First-principles data

A complex of a substitutional Be impurity at the Al site and a substitutional Zn impurity at the Al site in wurtzite AlN was studied in PBE0, where its pairing energy for Be_{Al}⁰ + Zn_{Al}⁺ -> (Be_{Al}–Zn_{Al})⁺ (positive = bound) equals 0.17 eV, its pairing energy for Be_{Al}⁰ + Zn_{Al}⁰ -> (Be_{Al}–Zn_{Al})⁰ (positive = bound) equals 0.17 eV, its pairing energy for Be_{Al}⁰ + Zn_{Al}⁻ -> (Be_{Al}–Zn_{Al})⁻ (positive = bound) equals 0.21 eV and its pairing energy for Be_{Al}⁻ + Zn_{Al}⁻ -> (Be_{Al}–Zn_{Al})²⁻ (positive = bound) equals -0.53 eV.

A (11-22) slab of ZrRhSn intermetallic in P-62c (terminated by half a plane of Rh over Rh and Sn and, on the other side, terminated by half a plane of Rh over ZrRh) was studied in DFT-r2SCAN, where its surface energy averaged over both terminations equals 1.49 J m-2 and its half the trace of the mean surface stress tensor (tensile positive) equals 2.0 N/m.